compound & space group & theory & remark & excess enthalpy over a mechanical mixture of Fm$\bar{3}$m CaO and Fm$\bar{3}$m CdO [meV/atom] \\
\hline
calcium cadmium oxide CaCdO$_2$ & P4/mmm, #123 & DFT-LDA & doubtful: it includes the strain energy of another functional's geometry & -18.67 \\